Calculated properties

Within r2SCAN, a (10-11) slab of BeF2 (beryllium fluoride) [P6222, No. 180] (10.0 Å thick film) is found to have an electron affinity of 2.29 eV.
Within rSCAN, a neutral lithium interstitial defect in zinc-blende boron phosphide [F-43m, No. 216] (phosphorus-rich, 54 atoms/cell) (remark: doubtful: it includes the strain energy of another functional's geometry) is found to have an energy of formation of 1.90 eV.
Within MS2, a (001) slab of Ge (germanium) (film thickness: 9.9 Å, termination: H) is found to have an E_vac − E_VBM of 4.94 eV.
Within PBE, neutral indium on the aluminum site (next to 2 As and 2 Sb) in In3Al2As2Sb3 [Imm2, No. 44] (simulation box of 30 atoms) is found to have an average outward relaxation of the first-neighbor shell around the defect of 0.145 Å and a largest displacement magnitude among host-lattice atoms of 0.152 Å.